Computed values

Bi4Sc2In6Ga4O21 (13-2) surface (Cm)
functional: r2SCAN meta-GGA
γ_surf: 0.93 J m⁻²

HfS2 (P63/mmc), (0001) surface
functional: r2SCAN+D4
γ_surf: 0.11 J m⁻²

Zn2P2Se6 (10-17) surface (R-3)
functional: r2SCAN+rVV10
γ_surf: 0.25 J m⁻²

KGaGeAs2 (R3m), (0001) surface
functional: r2SCAN+rVV10
remark: may be polar
γ_surf: 0.60 J m⁻²

TmYO2(O2) (Cm), (010) surface plane
functional: r2SCAN meta-GGA
γ_surf: 1.54 J m⁻²

ScGe2 (130) surface (Cmcm)
functional: r2SCAN meta-GGA
γ_surf: 1.07 J m⁻²

MgNiO2 (001) surface (P4/mmm)
functional: r2SCAN meta-GGA
γ_surf: 1.16 J m⁻²

CdIn2SnP4 (102) surface (I-42m)
functional: r2SCAN+rVV10
γ_surf: 0.85 J m⁻²

AgAlSi2As2P2 (110) surface (P-4)
functional: r2SCAN meta-GGA
remark: may be polar
γ_surf: 0.78 J m⁻²

Li3InP2 (213) surface (I-42d)
functional: r2SCAN meta-GGA
γ_surf: 0.72 J m⁻²

YCoC (001) surface (P4_2/mmc)
functional: r2SCAN meta-GGA
γ_surf: 2.16 J m⁻²

CoFe2N3 (051) surface (Imm2)
functional: r2SCAN meta-GGA
γ_surf: 1.41 J m⁻²

MoTc (10-13) surface (P-3m1)
functional: r2SCAN+rVV10
γ_surf: 3.36 J m⁻²

Gd2Mn2Ni5Cu3 (001) surface (P2/m)
functional: r2SCAN meta-GGA
γ_surf: 1.74 J m⁻²

CsFeAlH6 (100) surface (C2/m), non-spin-polarized
functional: r2SCAN+rVV10
γ_surf: 0.23 J m⁻²

TiTa5Re4 (001) surface (P4/mmm)
functional: r2SCAN meta-GGA
γ_surf: 3.38 J m⁻²